Computed values

r²SCAN run on •N≡Si2Ga dangling bond with an added F, near the interface of Si3N4 on polar-face GaN, 1.1 Å into the amorphous Si3N4 from interface 1, the Ga face, (0001), of GaN against Si3N4 (remark: one site in one model; one charge is only metastable; the glass itself may hold the carrier; a lower structure may be missing; the passivant doesn't stay bonded at the defect; the defect moves or rebonds away from this site; a nearby site is lower; a lower state of another sort isn't counted; the same calculation in HSE06 missed its lab check) finished: 0/-1 trap level above the GaN valence band edge = -0.14 eV
r²SCAN run on interface-adjacent O interstitial in the Al2SiO5/GaN(0001) heterostructure, 0.0 Å into the amorphous Al2SiO5 from interface 2, the N face, (000-1), of GaN against Al2SiO5, bonded to 1 Al + 3 Ga at charge +2, bonded to 1 Ga + 2 Si at charge -2 (remark: one site in one model; one charge is only metastable; its depth differs with its charge; the same calculation in HSE06 missed its lab check) finished: +1/0 trap level above the GaN valence band edge = -0.30 eV
HSE run on Al vacancy near the interface of Al0.25Ga0.75N strained in-plane to the GaN(0001) lattice, 3.5 Å into the Al0.25Ga0.75N from interface 2, the N face, (000-1), of GaN against Al0.25Ga0.75N, at a site bonded to 4 N (remark: one site in one model; a metastable level; a broken-symmetry spin state; this method missed its lab check) finished: +1/0 trap level above the GaN valence band edge = 0.66 eV, distance below the GaN CBM of the Fermi level at which charge states +1 and 0 have equal formation energy = 2.55 eV, +1/0 trap level above the Al0.25Ga0.75N valence band edge = 0.90 eV, distance below the Al0.25Ga0.75N CBM of the Fermi level at which charge states +1 and 0 have equal formation energy = 2.81 eV
r²SCAN run on Ga vacancy near the HfO2/GaN(0001) interface, 6.1 Å into the GaN from interface 1, the Ga face, (0001), of GaN against HfO2, at a site bonded to 4 N (remark: one site in one model; one charge is only metastable; the defect moves or rebonds away from this site; the same calculation in HSE06 missed its lab check) finished: +4/+3 trap level above the GaN valence band edge = -0.19 eV
HISS run on Ga DB (N_3 back-bonds) with added Br, SiO2 on polar GaN, near-interface, 0.7 Å into the GaN from interface 1, the Ga face, (0001), of GaN against SiO2 (remark: one site in one model; a metastable level in HSE06; a lower structure may be missing; the passivant also bonds to other atoms; a nearby site is lower; a lower state of another sort isn't counted; the same calculation in HSE06 missed its lab check) finished: +2/+1 trap level above the GaN valence band edge = 1.06 eV
TASK run on gallium vacancy in the vicinity of the interface between a pseudomorphic Al0.5Ga0.5N layer and GaN(0001), 1.6 Å into the GaN from interface 2, the N face, (000-1), of GaN against Al0.5Ga0.5N, at a site bonded to 4 N (remark: one site in one model; one charge is only metastable; the defect moves or rebonds away from this site; a broken-symmetry spin state; the same calculation in HSE06 missed its lab check) finished: +2/+1 trap level above the GaN valence band edge = -0.16 eV
HISS run on oxygen-vacancy–fluorine complex near the interface of Al2O3-capped GaN(0001), 1.1 Å into the amorphous Al2O3 from interface 1, the Ga face, (0001), of GaN against Al2O3 (remark: one site in one model; includes a wider rearrangement of the stack; its depth differs with its charge; the same calculation in HSE06 missed its lab check) finished: +1/-1 trap level above the GaN valence band edge = 3.92 eV